Simulation summary

o-HfO$_{2}$ [Pca2$_{1}$, orthorhombic], Ti$_{Hf}$-H$_{i}$ associate, charge 0, C1 symmetry, local vibrational mode: the 3rd highest of 3, a bend or wag of H across its bond to O | HSE06 at r2SCAN's lattice (remark: may lie within the host's longitudinal optical band) | harmonic vibrational frequency 809 1/cm